DFT results

## Ba₂InSbSe₅ (Cmc2₁)
GGA-PBE results
theoretical min. direct gap: 1.20 eV